| Formula | Method | Remark | Surface reaction energy ΔE, each adsorbate in its own cell [eV] |
|---|---|---|---|
| MoO(OH)Cl2* → MoO2Cl2* + H* on Mo(321) | r2SCAN+rVV10//rev-vdW-DF2 | this method puts whole depositions too far uphill | -0.88 |
| CH2NC(CH3)NC* → CHNC(CH3)NC* + H* on Ru(0001) | r2SCAN+rVV10//rev-vdW-DF2 | not checked against measurements | -0.37 |